{"compound": "Co2Sn13", "space_group": "P-1", "method": "DFT-r2SCAN", "K0 [GPa]": 54}
{"compound": "Cs4BaI6", "space_group": "R-3c", "method": "DFT-r2SCAN", "modulus of elasticity in shear [GPa]": 5, "modulus of elasticity in tension [GPa]": 13}
{"compound": "LuRu2Sb", "space_group": "Fm-3m", "method": "DFT-r2SCAN", "net magnetization [Bohr magnetons per atom]": 0.00}
{"compound": "Lu2CuFeO5", "space_group": "P-6m2", "method": "r²SCAN+U", "largest atomic magnetic moment [μ_B]": 3.85, "energy advantage of parallel spin alignment over the best alternative arrangement [meV per magnetic atom]": -177.6}